We ran HSE on rhombohedral ordered Ga0.5Al0.5Sb0.75As0.25 (R3m, no. 160) (under biaxial strain of +0.5% in the (11-20) plane) (remark: doubtful: it includes the strain energy of another functional's geometry) and found that its elastic strain energy is 3.446 meV atom⁻¹.
When InP (uniaxial [110] strain of -3%) is calculated with GFN1-xTB (tight binding), the elastic strain energy is 5.518 meV atom⁻¹ and the longitudinal stress in uniaxial tension (+) or compression (−) is -2.225 GPa.
We ran SevenNet-0+D3(BJ) (machine-learned potential) on monoclinic Pb3Zr2TiO9 (Pm, no. 6) (under biaxial strain of -2% in the (001) plane) and found that its elastic strain energy is 5.328 meV atom⁻¹ and its average of the two in-plane principal stresses (tension taken as positive) is -2.120 GPa.
We ran PET-OMat-S (machine-learned potential) on ferroelectric LiTaO3 (R3c, no. 161) (uniaxial [0001] strain of -1.6%) and found that its elastic strain energy is 1.778 meV atom⁻¹ and its longitudinal stress in uniaxial tension (+) or compression (−) is -3.337 GPa.